At the RPBE level, HBr on clean Cu(110) (coverage 0.93 per nm², reacted: split into Br (on Cu) and H (on Cu), 1 Br-H bond opened) (remark: the same calculation in r2SCAN+rVV10 missed its lab check) shows an energy change on reactive adsorption of the gas-phase molecule (negative if exothermic) of -1.34 eV.
According to r2SCAN+rVV10, MoO₂Cl₂ on GaAs(110) with OH on all top Ga sites and H on all top As sites, one per site (coverage 0.74 per nm², reacted: split into MoO3Cl (with O from the surface, unbound) and Cl (on Ga), 1 Mo-Cl bond opened) (remark: not checked against measurements; the surface is metastable, as it has a lower form; other products may be lower) has an energy change on reactive adsorption of the gas-phase molecule (negative if exothermic) of -1.75 eV.
According to ωB97M-V//r2SCAN+rVV10, atomic N adsorbed on GaN(0001), with three Cl for every four top Ga atoms (coverage 0.95 per nm², reacted: NCl (with Cl from the surface, on Ga)) (remark: not checked against measurements; the slab has an unscreened polarization field; other products may be lower) has an energy change on reactive adsorption of the gas-phase molecule (negative if exothermic) of -1.59 eV.
At the rev-vdW-DF2 level, N2O adsorbed on bare Al(111) (coverage 0.91 per nm², reacted: split into N2 (unbound) and O (on Al), 1 N-O bond opened) (remark: the same calculation in r2SCAN+rVV10 missed its lab check; other products may be lower) shows an energy change on reactive adsorption of the gas-phase molecule (negative if exothermic) of -4.92 eV.
At the ωB97M-V//r2SCAN+rVV10 level, SiMe3(NHSiMe3) adsorbed on bare wurtzite ZnO(10-10) (coverage 0.54 per nm², reacted: split into Si2C5H16N (on O and Zn) and CH3 (on Zn), 1 Si-C bond opened) (remark: not checked against measurements; other products may be lower) shows an energy change on reactive adsorption of the gas-phase molecule (negative if exothermic) of -2.71 eV.
According to RPBE-D3//r2SCAN+rVV10, SiH₂Cl₂ on AlN(0001) with 0.75 F per top Al atom (coverage 1.00 per nm², reacted: split into SiH2Cl (on Al and F) and Cl (on Al), 1 Si-Cl bond opened) (remark: not checked against measurements; the slab has an unscreened polarization field; other products may be lower) has an energy change on reactive adsorption of the gas-phase molecule (negative if exothermic) of -1.64 eV.
At the r2SCAN+rVV10 level, Si(OEt)4 adsorbed on bare monoclinic HfO2(001) (coverage 0.95 per nm², reacted: split into SiC6H15O3 (on Hf and O) and C2H5O (on Hf), 1 Si-O bond opened) (remark: not checked against measurements; the surface is metastable, as it has a lower form; other products may be lower) shows an energy change on reactive adsorption of the gas-phase molecule (negative if exothermic) of -4.44 eV.
According to r2SCAN+rVV10, acetic acid adsorbed on bare amorphous Al2O3 (coverage 0.90 per nm², reacted: split into C2H3O2 (on Al) and H (on O), 1 O-H bond opened) (remark: not checked against measurements; one small patch, and a learned potential made the glass; other products may be lower) has an energy change on reactive adsorption of the gas-phase molecule (negative if exothermic) of -2.47 eV.
According to RPBE-D3//r2SCAN+rVV10, OH on a β-Si₃N₄(101̄0) substrate with NH₂ and NH areal densities of 4.5 and 4.5 nm⁻², respectively (coverage 0.76 per nm², reacted: OH2 (with H from the surface, unbound)) (remark: not checked against measurements; other products may be lower) has an energy change on reactive adsorption of the gas-phase molecule (negative if exothermic) of -1.55 eV.
According to r2SCAN+rVV10, BCl₃ on clean Si(111)-(2×2) with adatoms and rest atoms (coverage 0.65 per nm², reacted: split into BCl2 (on Si) and Cl (on Si), 1 B-Cl bond opened) (remark: this method missed its lab check; other products may be lower) has an energy change on reactive adsorption of the gas-phase molecule (negative if exothermic) of -1.94 eV.
According to RPBE, F₂ on clean Ni(111) (coverage 1.20 per nm², reacted: split into 2 × F (on Ni), 1 F-F bond opened) (remark: the same calculation in r2SCAN+rVV10 missed its lab check) has an energy change on reactive adsorption of the gas-phase molecule (negative if exothermic) of -5.30 eV.
According to r2SCAN+rVV10, ClF3 adsorbed on Ge(100)-(2×1), with one OH and one H on each dimer, and every OH on the same side of the row (coverage 0.78 per nm², reacted: split into FCl (unbound) and 2 × F (on Ge), 2 Cl-F bonds opened) (remark: not checked against measurements; other products may be lower) has an energy change on reactive adsorption of the gas-phase molecule (negative if exothermic) of -5.19 eV.
According to rev-vdW-DF2//r2SCAN+rVV10, acetylacetone (enol) adsorbed on hydroxylated tetragonal SrTiO3(001), SrO-ended, with 3.3 OH that bridge two Sr and 3.3 lattice OH per nm² (coverage 0.83 per nm², reacted: split into C5H7O2 (on Sr) and H (on O), 1 O-H bond opened) (remark: not checked against measurements; the real surface's reconstruction is left out; the surface is metastable, as it has a lower form; other products may be lower) has an energy change on reactive adsorption of the gas-phase molecule (negative if exothermic) of -1.71 eV.
According to RPBE-D3//r2SCAN+rVV10, O₃ on clean GaP(110) (coverage 0.80 per nm², reacted: split into O (on Ga and P), PO (with P from the surface, on Ga) and O (on Ga), 2 O-O bonds opened) (remark: the same calculation in r2SCAN+rVV10 missed its lab check) has an energy change on reactive adsorption of the gas-phase molecule (negative if exothermic) of -9.64 eV.
According to vdW-DF2, CF₂ on clean TaC(100) (coverage 0.78 per nm², reacted: split into CF (on C and Ta) and F (on Ta), 1 C-F bond opened) (remark: the same calculation in r2SCAN+rVV10 missed its lab check; other products may be lower) has an energy change on reactive adsorption of the gas-phase molecule (negative if exothermic) of -3.78 eV.
According to rev-vdW-DF2, ZrCl₄ on clean IrO₂(110) (coverage 0.83 per nm², reacted: split into ZrCl3 (on Ir and O) and Cl (on Ir), 1 Zr-Cl bond opened) (remark: the same calculation in r2SCAN+rVV10 missed its lab check; the thin slab distorts; other products may be lower) has an energy change on reactive adsorption of the gas-phase molecule (negative if exothermic) of -5.25 eV.
According to rev-vdW-DF2//r2SCAN+rVV10, NH₂ on (111)-oriented diamond with a single hydrogen atom bonded to every surface carbon (coverage 1.14 per nm², reacted: NH3 (with H from the surface, unbound)) (remark: not checked against measurements; other products may be lower) has an energy change on reactive adsorption of the gas-phase molecule (negative if exothermic) of -0.70 eV.
According to r2SCAN+rVV10, the WCl₅/C54-TiSi₂(001) adsorption system with a bare substrate (coverage 0.64 per nm², reacted: split into WCl4 (on Si and Ti) and Cl (on Ti), 1 W-Cl bond opened) (remark: not checked against measurements; the thin slab distorts; the surface is metastable, as it has a lower form; other products may be lower) has an energy change on reactive adsorption of the gas-phase molecule (negative if exothermic) of -7.42 eV.
According to r2SCAN+rVV10, SF₆ on Si₀.₅Ge₀.₅(100) whose Si–Ge dimers carry OH on Si and H on Ge, alternating sides along the row (coverage 0.82 per nm², reacted: split into SF4 (unbound) and 2 × F (on Si), 2 S-F bonds opened) (remark: not checked against measurements; one random arrangement of the alloy; other products may be lower) has an energy change on reactive adsorption of the gas-phase molecule (negative if exothermic) of -3.32 eV.